Calculated properties

At the DFT-PBEsol level, Sc₆AsP₂Sb₃ (#12) shows a formation energy per atom of -1.2 eV/atom.
At the DFT-HSE06 level, InGa3P4 (Pm-3m) shows a formation energy per atom of 0.0 eV/atom.
According to DFT-HSE06, intermetallic Ba₂Sr₇ (#164) (remark: doubtful: it includes the strain energy of another functional's geometry) has a formation energy per atom of 0.0 eV/atom.
At the DFT-r2SCAN level, monazite-type LaAsO4 (P21/c) shows a formation energy per atom of -2.6 eV/atom. As measured, it has a formation enthalpy of -1556.9 kJ/mol (298 K).